Crystal  Symmetry  System  Method  Result
Ni8GeSi7  Pm, #6  under uniaxial strain of +1.2% in the [001] direction  PBE  first-shell Ge bond distance (max.) 2.722 Å; average strain perpendicular to the loading direction -0.348 %
In3ScAl2N6  P31m  -  PBEsol  crystallographic density Dx 5.434 g cm⁻³; nearest-neighbor distance averaged over all atoms 1.983 Å; a-axis lattice constant 5.857 Å; unit-cell parameter c 5.426 Å; avg. NN distance at the In site (4 neighbors) 2.125 Å
La4N3F3  P2/m, #10  ε_biax = -4.5% in the (001) plane  r2SCAN  electron effective mass m* 0.68 mₑ
Zn2SeTe  P3m1, #156  -  revPBE  electron effective mass m* 0.09 mₑ
MgCd2Zn2Te5  C2/m, #12  -  TPSS  average DOS within approximately ±0.2 eV of the Fermi level 0.359 states/eV per atom
Ni3HgIn  P6_3/mmc, #194  -  PBE  maximum local spin moment 0.000 μB
GaP  -  sheet  LDA  VBM depth below vacuum 5.51 eV
TiSiC2  P3m1, #156  -  r2SCAN  ΔHf -0.28 eV/atom
HfSe2  -  two-dimensional crystal  LDA  VBM depth below vacuum 5.58 eV
Ba2ZrTiO6  Fm-3m, #225  -  PBE  crystallographic density Dx 6.029 g cm⁻³; nearest-neighbor distance averaged over all atoms 2.199 Å; a-axis lattice constant 8.250 Å; closest interatomic contact involving titanium 2.005 Å
rhombohedral KNbO3  R3m  +1% biaxial strain in the (0001) plane  LDA  calculated direct gap Eg,dir 2.866 eV
TaNbP8  P4/mmm  -  PBEsol  crystallographic density Dx 5.311 g cm⁻³; nearest-neighbor distance averaged over all atoms 2.294 Å; a-axis lattice constant 5.079 Å; unit-cell parameter c 6.322 Å; avg. NN distance at the P site (5 neighbors) 2.486 Å